GeO2(110) (rutile, fluorinated, terminal F: 5.6 nm⁻², bridging F: 5.6 nm⁻²), 1.07 nm² cell by r²SCAN+rVV10 (remark: sensitive to the slab's thickness) → valence band edge of the top half of the slab, referenced to the vacuum level -9.72 eV, lowest unoccupied eigenvalue of the upper half of the slab, aligned to the vacuum level -6.94 eV
GaN(10-10) terminated by one NH2 per top Ga and one H per top N, loaded with 6.1 HF/nm², 0.99 nm² cell by HSE06//r²SCAN+rVV10 → valence band edge of the top half of the slab, referenced to the vacuum level -6.28 eV, lowest unoccupied eigenvalue of the upper half of the slab, aligned to the vacuum level -2.43 eV